{"formula": "PoAlGaO₄", "sg": "I4̄m2", "xc": "PBEsol", "remark": "doubtful", "static relative permittivity": 8.5}
{"formula": "Pt₃Si", "sg": "Pm3̄m", "xc": "HSE06", "density of states within about 0.2 eV of the Fermi energy [states/eV per atom]": 0.264, "average Fermi velocity [10⁵ m/s]": 3.992}
{"formula": "Fe3SnAl2", "sg": "P4/mmm", "xc": "LDA", "density of states within about 0.2 eV of the Fermi energy [states/eV per atom]": 0.961, "spin polarization around the Fermi energy [%]": -45.03, "maximum spin magnetic moment on a single atom [μB]": 0.633}
{"formula": "MgHfZn4", "sg": "P6/mmm", "xc": "r2SCAN", "intrinsic resistivity at 300 K [μΩ cm]": 11.0}
{"formula": "ordered Ga₀.₂Al₀.₈Sb", "sg": "R3m", "xc": "PBEsol", "elastic stiffness c13 [GPa]": 28.38, "elastic stiffness c33 [GPa]": 103.5, "elastic stiffness c44 [GPa]": 26.07, "Hill-averaged Poisson ratio": 0.267, "Vickers hardness predicted by an empirical model [GPa]": 4.447, "v_L (polycrystal) [km s⁻¹]": 4.540}
{"formula": "SiGe5", "sg": "Imm2", "xc": "GFN1-xTB (tight binding)", "atomic volume [Å³/atom]": 23.9}
{"formula": "LuScZnIn", "sg": "I4/mmm", "case": "+1.5% biaxial strain in the (110) plane", "xc": "r2SCAN+SOC", "atomic volume [Å³/atom]": 21.7}
{"formula": "Mg4RhAu", "sg": "P4/mmm", "xc": "PBEsol", "ab-plane ρ × λ [10⁻¹⁶ Ω m²]": 14.85, "ρ_0λ along c [10⁻¹⁶ Ω m²]": 17.11, "Hill-averaged Poisson ratio": 0.264, "v_L (polycrystal) [km s⁻¹]": 4.400, "polycrystalline shear wave velocity [km s⁻¹]": 2.490, "Debye temperature from elastic constants [K]": 317.3}
{"formula": "VNb₂HfN₄", "sg": "P3m1", "xc": "HSE12+SOC", "atomic volume [Å³/atom]": 10.2}
{"formula": "ordered Ba₀.₅Sr₀.₅WO₄", "sg": "I4̄m2", "xc": "PET-MAD-S 1.6 (machine-learned potential)", "bulk modulus B [GPa]": 62}
{"formula": "AuNi", "sg": "P4/nmm", "case": "at 4 GPa", "xc": "r2SCAN", "remark": "without LO-TO splitting", "ω_max(Γ) [cm-1]": 255}
{"formula": "LiNiBr4", "sg": "I-4", "xc": "HSE06", "net magnetic moment μ [μ_B/atom]": 0.00}
{"formula": "ordered Cs₀.₂₅Rb₀.₂₅Li₀.₅Br₀.₅Cl₀.₅", "sg": "Amm2", "xc": "rSCAN", "remark": "doubtful: it includes the strain energy of another functional's geometry", "mixing energy relative to CsRbLi₂Br₄ and CsRbLi₂Cl₄ in the Amm2 structure [meV atom⁻¹]": 20.50}
{"formula": "LiGaS₂ (lithium gallium disulfide)", "sg": "I4̄2d", "xc": "rev-vdW-DF2", "bulk modulus B [GPa]": 45}
{"formula": "CaLa3", "sg": "P-6m2", "xc": "PBEsol", "density of states within about 0.2 eV of the Fermi energy [states/eV per atom]": 1.649, "polycrystalline shear modulus in the Voigt-Reuss-Hill approximation [GPa]": 12.81, "aggregate Young's modulus Y (VRH) [GPa]": 32.89, "elastic stiffness c11 [GPa]": 45.76, "elastic stiffness c12 [GPa]": 18.16, "elastic stiffness c13 [GPa]": 11.36}
{"formula": "LaIn2HgSi", "sg": "I4mm", "xc": "r2SCAN", "remark": "without LO-TO splitting", "ω_max(Γ) [cm-1]": 257}
{"formula": "VCu₃S₂Te₂", "sg": "Cmm2", "xc": "PBEsol", "remark": "without LO-TO splitting", "ω_max(Γ) [cm-1]": 429}
{"formula": "Li₂Sr₂SSeF₂", "sg": "P4mm", "xc": "HSE06", "computed E_g [eV]": 4.32}
{"formula": "Cd₂MgS₂Te", "sg": "P3m1", "case": "+4.5% biaxial strain in the (0001) plane, other dimensions held", "xc": "HSE06", "lowest Γ-point phonon frequency excluding acoustic modes (imaginary reported as negative) [cm-1]": 38.71}
{"formula": "HfFe5", "sg": "F-43m", "case": "+1.2% uniaxial strain along [110]", "xc": "PBEsol", "net magnetic moment μ [μ_B/atom]": 1.68}
{"formula": "In₃AgAs₂Te₂", "sg": "P4̄m2", "xc": "PET-OMat-S (machine-learned potential)", "remark": "without LO-TO splitting", "ω_max(Γ) [cm-1]": 199}
{"formula": "AgBa₂KBr₆", "sg": "R3", "xc": "MACE-MPA-0 (machine-learned potential)", "remark": "without LO-TO splitting", "ω_max(Γ) [cm-1]": 127}
{"formula": "LiBaN", "sg": "Pnma", "xc": "HSE12", "computed E_g [eV]": 1.58}
{"formula": "Ag₂Rh₃Sb", "sg": "P3̄m1", "case": "-1.2% biaxial strain in the (0001) plane", "xc": "PET-OMAD-S (machine-learned potential)", "remark": "without LO-TO splitting", "ω_max(Γ) [cm-1]": 229}
{"formula": "ordered Ga₂Se₀.₅S₀.₅Te₂", "sg": "P1", "xc": "vdW-DF-cx", "computed E_g [eV]": 0.99}
{"formula": "Mg₂GeO₄ (magnesium orthogermanate)", "sg": "Cmc2₁", "case": "on the lattice of Mg2SiO4", "experiment": "Mg2GeO4 (spinel, Fd-3m): optical gap 5.1 eV (film, spectroscopic ellipsometry)", "xc": "DD-PBE0+SOC", "computed lowest direct band-gap energy E_dir [eV]": 7.402}
{"formula": "ordered SrMo₀.₅W₀.₅O₄", "sg": "I4̄", "xc": "LDA", "remark": "doubtful: it includes the strain energy of another functional's geometry", "mixing energy relative to SrWO₄ and SrMoO₄ in the I41/a structure [meV atom⁻¹]": 0.211}
{"formula": "NiSrSeO₆", "sg": "P312", "case": "at 4 GPa", "xc": "B3PW91", "computed lowest direct band-gap energy E_dir [eV]": 3.393}
{"formula": "TaAg₃SSe₃", "sg": "R3m", "case": "-2.25% biaxial strain in the (0001) plane, other dimensions held", "xc": "PET-OMat-S (machine-learned potential)", "strain energy per atom [meV atom⁻¹]": 4.689, "mean in-plane stress (negative in compression) [GPa]": -1.170}
{"formula": "CdN6", "sg": "C2", "xc": "r2SCAN", "lowest Γ-point phonon frequency excluding acoustic modes (imaginary reported as negative) [cm-1]": 52.20}
{"formula": "BiSrSe₃", "sg": "C2/m", "xc": "r2SCAN", "m_h* (harmonic average over directions) [m₀]": 0.352}
{"formula": "Mo₂TiSb", "sg": "P4₂/mmc", "xc": "r2SCAN", "phonon-induced electrical resistivity parallel to the basal plane at 300 K [μΩ cm]": 22.19, "phonon-limited resistivity along the c axis at 300 K [μΩ cm]": 54.32, "electron-phonon coupling constant λ": 0.480, "electronic MFP λ_e (T = 300 K) [nm]": 4.849}